Calculations on CrMnO₆Te [C2/c] with r2SCAN+U yield a volume of 10.7 Å³ per atom.
Calculations on barberiite (BF₄H₄N) with r2SCAN+rVV10 yield a bulk elastic modulus of 25 GPa. When BF4H4N (Pnma) is measured, the bulk modulus is 15.7 GPa.
With DFT (r2SCAN), we obtain for BaRhZnIn2 [P4/mmm] a net magnetization of 0.07 μB/atom.
With DFT (r2SCAN), we obtain for ScCu3 [Pmmn] a Sc 3d electron count per atom (filled states) of 2.1, a scandium 3d band centre (filled states only, Fermi level at zero) of -2.36 eV, a Cu 3d electron count per atom (filled states) of 9.7 and a copper 3d band centre (filled states only, Fermi level at zero) of -3.25 eV.
With r2SCAN+rVV10, we obtain for Cl₅Hg₂U [I4/mmm] a Hg 5d electron count per atom (filled states) of 10, a mercury 5d band centre (filled states only, Fermi level at zero) of -6.15 eV, a U 6d electron count per atom (filled states) of 2.3, a U 5f electron count per atom (filled states) of 2.9, a uranium 5f band centre (filled states only, Fermi level at zero) of -1.75 eV and a Cl 3p electron count per atom (filled states) of 5.3.
Calculations on AsMn₅ [Cmmm] with DFT (r2SCAN) yield a magnetisation μ0M of 0.40 T and a spin polarisation P(EF) of -11 %.
With r2SCAN+rVV10, we obtain for Ba₂IrNSb [P4/mmm] a calculated band gap of 0.00 eV.
With r2SCAN+U, we obtain for Cu3NiO6 [Cmmm] an absorption cross section per unit volume of a small sphere in water from 400 to 700 nm of 22 μm²/μm³ and an absorption cross section per unit volume of a small sphere in water from 700 to 1350 nm of 5.6 μm²/μm³.